Calculated properties

| Compound | Symmetry | Case | Method | Remark | Result |
|---|---|---|---|---|---|
| FeF(H2O)5⁺ (aq) | - | octahedron, 2S+1 = 5 | B3LYP-D4/C-PCM with 12 explicit outer waters | - | Fe–F bond length (avg.) 2.030 Å; mean Fe–O(water) bond distance 2.181 Å; number of H-bonds donated to outer-shell waters 10; nHB accepted from outer-shell waters 6 |
| gaseous Si(OMe)3(OPh) | - | name: trimethoxy(phenoxy)silane | binary-encounter-Bethe (BEB) theory on Hartree-Fock orbitals with an ωB97M-V threshold | not checked against measurements | σ_ion (total, electron impact, 70 eV) 27.6 Å²; σ_ion (total, electron impact, 100 eV) 27.6 Å²; σ_ion (total, electron impact, 200 eV) 22.6 Å²; σ_ion (total, electron impact, 500 eV) 13.6 Å²; σ_ion (total, electron impact, 1000 eV) 8.34 Å² |
| isolated Cu adatom on Ta(110) with 25% Si in the top layer | - | - | transition-state theory on RPBE with r²SCAN+rVV10's prefactor | not checked against measurements; the added element's arrangement is assumed | hopping rate per path in the easiest direction at 25 °C 16000 s⁻¹; hopping rate per path in the easiest direction at 100 °C 770000 s⁻¹; hopping rate per path in the easiest direction at 250 °C 6.5e+07 s⁻¹; hopping rate per path in the easiest direction at 400 °C 7.6e+08 s⁻¹ |
| amorphous Si3N4 with 4.3 NH2 and 4.3 NH per 100 Å² of surface | - | (cyclopentadienyl)tris(dimethylamido)hafnium adsorbed on a full inhibitor layer of benzenethiol (bound by PhSH + NH2* → C6H5S* + NH3; 3.4 per nm²), 1.16 nm² of surface per supercell | rev-vdW-DF2//r²SCAN+rVV10 | not checked against measurements; one patch of a glass that a learned potential made; the slab has a lower form | energy change on adsorption of the intact molecule (negative if bound) -0.66 eV |
| low-density amorphous structure of InGaZnO4 at 5.53 grams per cubic centimetre | - | O atom (bonded to 1 In, 1 Ga and 1 Zn; 2.73 Å from the defect) at an O vacancy holding one H (charge +1; as H on metal; the missing O was bonded to 1 In and 2 Ga; nearest metals Ga at 1.8 Å, Ga at 1.8 Å, In at 2.2 Å, Zn at 3.4 Å and In at 3.4 Å) | r²SCAN | such values missed their lab check; a learned potential made the glass | NQCC C_Q for ¹⁷O 5.74 MHz; electric-field-gradient (EFG) asymmetry η 0.46 |
| RuHCl⁺ formation from gas-phase RuHCl2 (e⁻ + RuHCl2 → RuHCl⁺ + Cl + 2e⁻) | - | - | B2GP-PLYP-D3(BJ)//ωB97X-D3(BJ) | not checked against measurements | thermochemical threshold at 0 K 12.28 eV |
| hydrogen-terminated silicon (111) with one Si-H bond per top-layer atom | - | etch step (*Si)3Si• + FNO(g) → (*Si)3SiF + NO(g) (the dangling bond taking F from FNO), simulation box with 1.15 nm² in-plane area | rev-vdW-DF2//r²SCAN+rVV10 | not checked against measurements; other bonds change too | E(separated products) − E(separated reactants) -2.60 eV; reaction energy before product desorption (relative to isolated reactants) -3.21 eV; desorption energy of the gas-phase product 0.60 eV |
| ordered Hf0.5Zr0.5O2 | P21 | Al_i defect, chemically ordered alloy, growth conditions giving the lowest formation energy, Δμ(Al) = -0.49 eV with respect to elemental Al | r²SCAN with HSE06 band edges | a lower state may be missing; not checked against measurements | formation energy in the +3 charge state with the Fermi level at the valence band maximum -8.27 eV; formation energy in the +1 charge state with the Fermi level at the valence band maximum 0.66 eV; formation energy in the 0 charge state with the Fermi level at the valence band maximum 5.37 eV; formation energy in the -1 charge state with the Fermi level at the valence band maximum 10.29 eV; energy of defect formation with the Fermi level at the gap centre 0.29 eV |
| wurtzite-structured AlN(0001) thin film with zirconium (0001) top and bottom electrodes shorted together | - | 8 cation planes thick, hcp Zr strained to fit the film, single domain | r²SCAN+rVV10 | not checked against measurements; an electrode reconstructed; an interface reacted | out-of-plane polarization at the film center normalized to the bulk value 101 % |
| bare Pt(111) versus amorphous SiO2 with 4.1 OH per nm² | - | initial uptake of HfCl4 with no inhibitor, precursor at 10 Pa | transition-state theory on optB88-vdW//r²SCAN+rVV10 (no better than guessing on published processes) | r2SCAN+rVV10 missed its lab check on sticking probabilities; first steps on ideal surfaces, not a film's selectivity; one patch of a glass that a learned potential made; the limits are for a further step that takes 1 s or no time; the slab has a lower form; this approach missed its lab check on selectivity; uptake on Pt(111) may be too high | minimum log10 ratio of the uptake rate on Pt(111) to that on SiO2 at 250 °C -3.1; minimum log10 ratio of the uptake rate on Pt(111) to that on SiO2 at 350 °C -5.1; maximum log10 ratio of uptake rates, Pt(111) over SiO2, at 250 °C (upper bound) 0.0; maximum log10 ratio of uptake rates, Pt(111) over SiO2, at 350 °C (upper bound) 0.1 |
| nitrogen vacancy (V_N) in the vicinity of the Si3N4/Si(111) interface | - | interface 2, depth 2.9 Å into a-Si3N4, 3 silicon neighbors | HISS | one site in one model; a metastable level in HSE06; the same calculation in HSE06 missed its lab check | thermodynamic transition level ε(+1/0) relative to the Si valence band maximum 1.38 eV |
| complex formation step C2H3N3 + [Ga(H2O)6]³⁺ ⇌ [Ga(C2H3N3)(H2O)5]³⁺ + H2O in aqueous medium | - | ligand, in any protonation state: 1,2,4-triazole | PBE0-D3(BJ)/SMD//B3LYP-D4 with 12 explicit outer waters | the same calculation in ωB97M-V/SMD missed its lab check; the method's mean absolute error on like measurements is 2.2 log units | log10 of the complex formation constant at 25 °C 3.7 |
| reaction CCN* → C2* + N* on Ru/Si-terminated CsCl-type RuSi(110) | - | - | optB88-vdW//rev-vdW-DF2 | not checked against measurements | energy of reaction with all species adsorbed separately 0.49 eV |
| hydrogen interstitial (H_i) in amorphous In-Ga oxide with In:Ga = 2:1 | - | N = 180 atoms, sample 4 | DD-PBE0 | a learned potential made the glass; not checked against measurements | level depth EC − ε(+1/-1) with each charge at its own most stable site (charge -1 limited to the hydride form) -0.54 eV; depth of the thermodynamic transition level ε(+1/-1) below the CBM, using the most stable site for each charge -0.37 eV |
| bulk-phase Ru | P63/mmc | etch reaction Ru(s) + CO(g) → Ru(CO)(g) | r²SCAN+rVV10 | - | overall reaction energy per removed atom 4.18 eV |
| *CHC + *O → *C2 + *OH on Rh(111) | - | - | harmonic transition-state theory on rev-vdW-DF2 | this method missed its lab check on barriers | log10 k_fwd (s⁻¹ per site, unit coverages) at 200 °C -3.6; log10 k_fwd (s⁻¹ per site, unit coverages) at 300 °C -0.6; log10 k_fwd (s⁻¹ per site, unit coverages) at 400 °C 1.5; log10 of the reverse rate constant in s⁻¹ at 300 °C, per site at unit coverages 6.4 |
| (111)-oriented bixbyite Y2O3 with a bare surface | - | surface O atom (bonded to 3 Y; 0.3 Å below the surface's top heavy atom; one of 12 alike) | r²SCAN+rVV10 | - | d_min(O–Y) 2.18 Å; longest O–Y bond 2.23 Å |
| densified vitreous SiO2 | - | one triplet O2 molecule, in the ring of 8 Si and 8 O atoms forming one cell's bottleneck, centred 1.65 Å from the nearest atom of the undisturbed network, closest approach 2.43 Å (O to O) | r²SCAN+rVV10 | not checked against measurements; the glass is a bond-switching model; the search can miss sites where the gas takes an electron or reacts | ETS − E_gas for permeation (TS: highest point of the easiest path through the glass, gas: free-gas reference state) 1.26 eV; diffusion activation energy ED (maximum along the most favourable pathway through the glass, measured from the most stable site) 1.51 eV; zero-point contribution to the permeation barrier 0.06 eV |
| W (110), bare | - | reaction Mo(C6H6)2 → C12H11Mo* + H* (by C-H scission) at a full inhibitor layer of (dimethylamino)trimethylsilane (bound by SiMe3(NMe2) → SiC5H14N* + ½ H2; 2.0 per nm²), 1.48 nm² periodic slab, gas held at 10 Pa | transition-state theory on optB88-vdW//r²SCAN+rVV10 | not checked against measurements; the inhibitors move aside, over an unknown barrier; with estimated vibrations | Arrhenius Ea of the reaction from the adsorbed state at 250 °C 1.55 eV; log10[k(250 °C)/s⁻¹] for the adsorbed precursor state reacting -3.0 |
| anatase (titania) | - | V_Ti defect, charge -1, spin 1/2, about Cs symmetry, nucleus: O with 1 O at 1.31 Å and 2 Ti at 2.01 to 2.23 Å, 1.31 Å from the atom with the most spin | r²SCAN on HSE06 geometries | this charge is never the stable one; the state is in doubt | ¹⁷O NQCC -12.9 MHz; net unpaired spin inside the atomic Voronoi polyhedron 0.420 electrons |
| gaseous Sn(CH2tBu)Cl3 | - | name: trichloro(neopentyl)tin | B2GP-PLYP-D3(BJ)//ωB97X-D3(BJ) | not checked against measurements; the ion is at best metastable | adiabatic ionization energy (AIE) 9.65 eV |
| electron-induced dipolar dissociation of gaseous Y(OH)2 into Y(OH)⁺ and OH⁻ | - | - | r²SCAN-D4//ωB97X-D3(BJ) | not checked against measurements | thermochemical threshold at 0 K 9.45 eV |
| gaseous TiHCl2⁺ | - | singlet, cation of: dichlorohydridotitanium | ωB97X-D3(BJ) | a ground state's spin is unsure | harm. freq. (mode 1/6, ascending) 131 1/cm; harm. freq. (mode 2/6, ascending) 370 1/cm; harm. freq. (mode 3/6, ascending) 513 1/cm; harm. freq. (mode 4/6, ascending) 539 1/cm; harm. freq. (mode 5/6, ascending) 628 1/cm; harm. freq. (mode 6/6, ascending) 1955 1/cm |
| gaseous BH2(SMe) | - | name: (methanethiolato)borane | binary-encounter-Bethe (BEB) theory on Hartree-Fock orbitals with an ωB97M-V threshold | not checked against measurements | electron-impact ionization rate constant (Maxwellian EEDF, Te = 2 eV) 2.1e-16 m³/s; electron-impact ionization rate constant (Maxwellian EEDF, Te = 3 eV) 1.8e-15 m³/s; electron-impact ionization rate constant (Maxwellian EEDF, Te = 5 eV) 1.2e-14 m³/s; electron-impact ionization rate constant (Maxwellian EEDF, Te = 10 eV) 6.4e-14 m³/s |